{"formula": "LaRhGa(10-10) surface", "sg": "P-62m, no. 189", "case": "12.3 Å thick film", "xc": "r2SCAN meta-GGA", "mean nearest-neighbour (NN) spacing [Å]": 2.726, "film thickness (nucleus to nucleus) [Å]": 11.20, "smallest interatomic separation [Å]": 2.583}
{"formula": "Mg8Ag2In(010) surface", "sg": "Imm2, no. 44", "case": "14.2 Å thick film", "xc": "r²SCAN+D3(BJ)", "surface energy γ [J/m^2]": 1.00}
{"formula": "Ga3Al2N3P2(11-20) surface", "sg": "R3m, no. 160", "case": "6.8 Å thick film", "xc": "EV93", "electron affinity χ [eV]": 3.53}
{"formula": "Sc3AlN4", "sg": "P-43m, no. 215", "xc": "r2SCAN meta-GGA", "Debye temperature from elastic wave velocities [K]": 564.1}